Simulation summary

We ran vdW-DF-cx on neutral interstitial Sb (Sb_i) in HSbS2 (P-1) (32-atom host supercell, chemical potentials taken from the elemental phases) (remark: doubtful: it includes the strain energy of another functional's geometry) and found that its E_f is 1.49 eV.
We ran LDA on the (100) surface of Ca3Ag2F8 (P2/m) (13.3 Å film) (remark: doubtful: it includes the strain energy of another functional's geometry) and found that its specific surface energy is 0.35 J/m2.
When CoRhMnSi (F-43m) is calculated with MACE-MPA-0 (machine-learned potential), the modulus of rigidity (Hill average) is 69.15 GPa, the polycrystalline Young's modulus (Hill) is 186.6 GPa, the C11 is 256.9 GPa, the C12 is 181.2 GPa, the C44 is 103.5 GPa and the ν_H is 0.349.
We ran OFR2 on a neutral B interstitial in Y2Ir4GeSi3 (P-4m2) (30-atom cell, from the pure elements) (remark: doubtful: it includes the strain energy of another functional's geometry) and found that its E_f is 1.21 eV.
When the (001) surface of ScZr8 (I4/mmm) (6.6 Å film) is calculated with r²SCAN, the calculated band gap E_g is 0.00 eV.
We ran r²SCAN+rVV10 on Fe-site Al (Al_Fe) (site 1 of 2) in ferroferric oxide (Fe3O4) (Amm2) (1 out of 18) (remark: doubtful: it includes the strain energy of another functional's geometry) and found that its substitution energy is -3.05 eV.
We ran AM05 on Fe3Ta2La (P4/mmm) (remark: doubtful: it includes the strain energy of another functional's geometry) and found that its E_f is 0.01 eV atom⁻¹.
We ran HSE on CoAlIr4Pt6 (Amm2) (remark: not the ground state; doubtful) and found that its E_f is -0.23 eV atom⁻¹.